| Compound | Case | Functional | Remark | Reaction enthalpy at 298 K [eV] |
|---|---|---|---|---|
| reaction Ru(CH3)Cp(CO)2(g) + 6 HCOOH(g) → Ru(s) + 14 CO(g) + 10 H2(g) | - | ωB97M(2) with measured sublimation enthalpies | the same calculation in ωB97M-V missed its lab check | 10.12 |
| reaction MoF6(g) + 3/4 Si2Cl6(g) + 9/4 H2(g) → Mo(s) + 3/2 SiF4(g) + 9/2 HCl(g) | - | ωB97M(2) with measured sublimation enthalpies | the same calculation in ωB97M-V missed its lab check | -4.79 |
| reaction Rh(cod)Cp(g) + 13 O2(g) → Rh(s) + 13 CO2(g) + 17/2 H2(g) | cod: 1,5-cyclooctadiene | CCSD(T) with measured sublimation enthalpies | - | -55.34 |
| reaction Ir(MeCp)(chd)(g) + 15/2 H2(g) → Ir(s) + C6H6(g) + 6 CH4(g) | chd: 1,3-cyclohexadiene | CCSD(T) with measured sublimation enthalpies | - | -5.91 |